Formula  Symmetry  Case  Theory  Transition level above valence band (0/-1) [eV]  Transition level below conduction band (0/-1) [eV]
Cd2Sn2AsP3  C2, monoclinic  vanadium at the Sn position  HSE06  0.37  0.60